DFT results

RPA@r2SCAN run on As2PS6 (P-31m) (remark: doubtful: the cell and its end members may not have kept one structure) finished: AsS2–PS2 mixing energy (P-3m1 endmembers as reference) = -23.75 meV/atom